alpha-vanadyl sulfate, (001) facet, terminated by O over 4 O, from the bulk band edges by r²SCAN+U+rVV10 → valence band maximum below the vacuum level 7.08 eV
SrCl₂·2H₂O (space group C2/c, #15), (001) facet, terminated by H over O and H by r²SCAN+rVV10 → surface formation energy 0.41 J m⁻²
AgInTeS (space group Cc, #9), (010) facet, terminated by Ag over InTeS, from the bulk band edges by r²SCAN+rVV10 → valence band maximum below the vacuum level 5.48 eV
SrGa2O4 (space group P21/c), interstitial O by r²SCAN with HSE06 band edges → trap level E_t − E_v (+1/0) 1.41 eV, donor ionization energy (+1/0) 3.52 eV, acceptor ionization energy (0/-1) 2.99 eV, trap depth E_c − E_t (0/-1) 1.94 eV, trap level E_t − E_v (-1/-2) 3.05 eV, trap depth E_c − E_t (-1/-2) 1.89 eV
CaCo₂Si₂ (space group I4/mmm, #139), (101) facet, terminated by Si over Co by DFT-r2SCAN → perpendicular relaxation of the outermost silicon atoms away from the slab's central plane 0.07 Å
ordered Cd₀.₅Zn₀.₅Te (space group P-4m2, #115), vanadium incorporated on the Zn sublattice by r²SCAN+rVV10 with HSE06 band edges → N_unpaired (q = +1) 2, N_unpaired (q = 0) 3
hexagonal delafossite CuScO2, Sm on Cu's site by r²SCAN with HSE06 band edges (remark: 4f levels left out) → trap level E_t − E_v (+2/0) 2.33 eV, trap depth E_c − E_t (+2/0) 1.33 eV
PbAc₂Br₈ (space group C2/m, #12) by r²SCAN+rVV10 → distance to the convex hull 57 meV/atom, energy of cohesion 4.03 eV per atom, ρ 5.75 g/cc, ΔH_f (incl. SOC) -1.940 eV per atom
hafnium tetraiodide (space group C2/c, #15), Hfᵢ center by DFT-HSE06 → trap level E_t − E_v (+4/+3) 0.39 eV, trap depth E_c − E_t (+4/+3) 2.48 eV, trap level E_t − E_v (+3/+2) 0.87 eV, trap depth E_c − E_t (+3/+2) 1.99 eV, trap level E_t − E_v (+2/+1) 1.56 eV, trap depth E_c − E_t (+2/+1) 1.31 eV
Ba₂Ga₆O₁₁ (space group Pnnm, #58), Si_Ga center, site 8h at 0.11 0.29 0.21 by r²SCAN with HSE06 band edges → trap level E_t − E_v (+1/0) 4.51 eV, donor ionization energy (+1/0) 0.03 eV
YTi₂O₅ (space group Pmmn, #59) by r²SCAN+U → titanium site moment 0.33 μB
ErCo₂B₂ (space group I4/mmm, #139), (001) facet, terminated by half a layer of Er over B by DFT-r2SCAN → directionally averaged tensile surface stress 0.8 N/m
Bi₂SeS₂ (space group Immm, #71), (011) facet, terminated by S over Bi by r²SCAN+rVV10 → surface formation energy 0.29 J m⁻²
SbSiTe₃ (space group R-3, #148), (10-14) facet, terminated by Te over Te, Sb and Si, from the bulk band edges by r²SCAN+rVV10 → valence band maximum below the vacuum level 4.83 eV
K2Te3 (space group Pnma), O on Te's site, site 4c at 0.24 0.25 0.79 by r²SCAN+rVV10 with HSE06 band edges (remark: further charges may be stable) → PL band width W(300 K) for electron capture by the +1 state 0.31 eV
Sr₂LaGaO₅ (space group Fmmm, #69), Mg_La center by DFT-HSE06 → trap level E_t − E_v (+1/-1) 0.92 eV, trap depth E_c − E_t (+1/-1) 4.07 eV
LaIn₀.₁₂₅Y₀.₈₇₅O₃ (space group Pnma, #62), random mixed crystal by DFT-HSE06 → E_g to the CB edge at the BZ-boundary k-point (0, 0.5, 0.5) 6.48 eV, E_g to the CB edge at the BZ-boundary k-point (0.5, 0, 0.5) 6.56 eV, E_c(k ≈ (0.4, 0.22, 0)) − E_VBM 6.62 eV
BaCo₂Ge₂ (space group I4/mmm, #139), (101) facet, terminated by half a layer of Ba over Co by DFT-r2SCAN → perpendicular relaxation of the outermost barium atoms away from the slab's central plane -0.18 Å
Bi1.75As0.25S3 (space group Pnma), random alloy by r²SCAN+rVV10 → alloy mixing energy E_mix 1.0 meV/atom, Ω (regular solution model) 0.023 eV per shared site, ρ 6.41 g/cc, relative excess volume V^E/V_Vegard 0.8 %
Sr₄NiO₆ (space group R-3c, #167), (01-12) facet, terminated by half a layer of Sr over O, from the bulk band edges by r²SCAN+U → EA 0.71 eV
zinc arsenate (space group P2₁/c, #14), As_Zn center, site 2a at 0 0 0, in the growth that favours it most by r²SCAN with HSE06 band edges (remark: further charges may be stable) → formation energy (charge +1, Fermi level at VBM) -1.15 eV
rutile tin dioxide, migration of the Ar interstitial, neutral charge state by DFT-r2SCAN (remark: this method missed its lab check) → diffusion barrier along [0 0 1] 0.24 eV
platinum(II) sulfide (space group P4₂/m, #84), Sᵢ center by r²SCAN with HSE06 band edges → E_ZPL (hole capture, initial charge 0) 0.85 eV, relaxation energy E_rel (hole capture, initial charge 0) 0.08 eV, emission peak energy for radiative hole capture in charge state 0 0.77 eV, emission bandwidth at 300 K for hole capture by a center of charge 0 0.15 eV
La₃In₄Ge (space group I4/mcm, #140), single antimony impurity atom by DFT-r2SCAN (remark: it replaces Ge; with a chemical potential of -0.89 eV for the replaced atom) → heat of solution ΔH_sol from the pure element -2.00 eV